a shorted capacitor of polar (Pca21) Hf0.5Zr0.5O2 (001) between Ti-ended TiN(111) electrodes, 8 cation planes thick, ordered alloy, rock-salt TiN strained to fit the film, abrupt single-domain model, polarization counted from cubic fluorite, with Nb in place of the metal of the electrode's first plane at its top interface, polarized toward the top interface, planes counted from the interface that the polarization points away from; r2SCAN+rVV10 (remark: not checked against measurements); out-of-plane polar cation–anion displacement in cation layer 2: 0.31 Å; out-of-plane polar cation–anion displacement in cation layer 3: 0.32 Å; out-of-plane polar cation–anion displacement in cation layer 4: 0.32 Å; out-of-plane polar cation–anion displacement in cation layer 5: 0.33 Å; out-of-plane polar cation–anion displacement in cation layer 6: 0.33 Å; out-of-plane polar cation–anion displacement in cation layer 7: 0.33 Å
W(110)/wz-AlN(0001)/W(110) heterostructure under short-circuit conditions, 8 cation planes thick, bcc W strained to fit the film, abrupt single-domain model, polarized from bottom to top, with one N vacancy in the outermost layer at the bottom interface, one per 42 Å², neutral cell, planes counted from the interface that the polarization points away from; r2SCAN+rVV10 (remark: not checked against measurements); out-of-plane polar cation–anion displacement in cation layer 2: 0.59 Å; out-of-plane polar cation–anion displacement in cation layer 3: 0.60 Å; out-of-plane polar cation–anion displacement in cation layer 4: 0.60 Å; out-of-plane polar cation–anion displacement in cation layer 5: 0.60 Å; out-of-plane polar cation–anion displacement in cation layer 6: 0.60 Å; out-of-plane polar cation–anion displacement in cation layer 7: 0.60 Å
polar Pca2_1 Hf0.5Zr0.5O2(001) slab between the (110) faces of two molybdenum electrodes shorted together, 8 cation planes, ordered alloy film, bcc Mo strained in-plane to the film, monodomain with abrupt interfaces, P from cubic fluorite, up-polarized (bottom to top), one interstitial O between planes 6 and 7 of cations from the bottom, density one per 79 Å², neutral cell, planes numbered from the interface P points away from; r2SCAN+rVV10 (remark: not checked against measurements); out-of-plane polar cation–anion displacement in cation layer 2: 0.29 Å; out-of-plane polar cation–anion displacement in cation layer 3: 0.30 Å; out-of-plane polar cation–anion displacement in cation layer 4: 0.31 Å; out-of-plane polar cation–anion displacement in cation layer 5: 0.31 Å; out-of-plane polar cation–anion displacement in cation layer 6: 0.31 Å; out-of-plane polar cation–anion displacement in cation layer 7: 0.21 Å
a shorted capacitor of polar (Pca21) HfO2 (001) between N-ended TiN(111) electrodes, 8 cation planes thick, rock-salt TiN strained to fit the film, abrupt single-domain model, polarization counted from cubic fluorite, planes counted from the interface that the polarization points away from; r2SCAN+rVV10 (remark: not checked against measurements; an electrode reconstructed); out-of-plane polar cation–anion displacement in cation layer 2: 0.39 Å; out-of-plane polar cation–anion displacement in cation layer 3: 0.36 Å; out-of-plane polar cation–anion displacement in cation layer 4: 0.36 Å; out-of-plane polar cation–anion displacement in cation layer 5: 0.37 Å; out-of-plane polar cation–anion displacement in cation layer 6: 0.38 Å; out-of-plane polar cation–anion displacement in cation layer 7: 0.39 Å
polar Pca2_1 Hf0.5Zr0.5O2(001) slab between the (0001) faces of two ruthenium electrodes shorted together, 8 cation planes thick, ordered alloy, hcp Ru strained to fit the film, abrupt single-domain model, polarization counted from cubic fluorite, polarized from bottom to top, with one O moved from the film's outermost layer into the electrode at the bottom interface, one per 79 Å², neutral cell, planes counted from the interface that the polarization points away from; r2SCAN+rVV10 (remark: not checked against measurements; the electrode is strained by up to 5.9%); out-of-plane polar cation–anion displacement in cation layer 2: 0.31 Å; out-of-plane polar cation–anion displacement in cation layer 3: 0.32 Å; out-of-plane polar cation–anion displacement in cation layer 4: 0.32 Å; out-of-plane polar cation–anion displacement in cation layer 5: 0.32 Å; out-of-plane polar cation–anion displacement in cation layer 6: 0.33 Å; out-of-plane polar cation–anion displacement in cation layer 7: 0.35 Å
RuO2/o-Hf0.5Zr0.5O2/RuO2 stack in short circuit ((001)-oriented Pca2_1 film, O-terminated (100) electrodes), 8 cation planes thick, ordered alloy, rutile RuO2 strained to fit the film, abrupt single-domain model, polarization counted from cubic fluorite, with 1/2 O removed and 1/2 N added for each outermost cation at its top interface, polarized toward the top interface, planes counted from the interface that the polarization points away from; r2SCAN+rVV10 (remark: not checked against measurements; an electrode reconstructed; the film became distorted at an interface); out-of-plane polar cation–anion displacement in cation layer 2: 0.08 Å; out-of-plane polar cation–anion displacement in cation layer 3: 0.17 Å; out-of-plane polar cation–anion displacement in cation layer 4: 0.17 Å; out-of-plane polar cation–anion displacement in cation layer 5: 0.18 Å; out-of-plane polar cation–anion displacement in cation layer 6: 0.18 Å; out-of-plane polar cation–anion displacement in cation layer 7: 0.18 Å
TaN/o-Hf0.5Zr0.5O2/TaN stack in short circuit ((001)-oriented Pca2_1 film, Ta-terminated (111) electrodes), 8 cation planes thick, ordered alloy, rock-salt TaN strained to fit the film, abrupt single-domain model, polarization counted from cubic fluorite, with 1/2 O removed for each outermost cation at its top interface, polarized away from the top interface, planes counted from the interface that the polarization points away from; r2SCAN+rVV10 (remark: not checked against measurements; an electrode reconstructed); out-of-plane polar cation–anion displacement in cation layer 2: 0.29 Å; out-of-plane polar cation–anion displacement in cation layer 3: 0.31 Å; out-of-plane polar cation–anion displacement in cation layer 4: 0.31 Å; out-of-plane polar cation–anion displacement in cation layer 5: 0.31 Å; out-of-plane polar cation–anion displacement in cation layer 6: 0.32 Å; out-of-plane polar cation–anion displacement in cation layer 7: 0.31 Å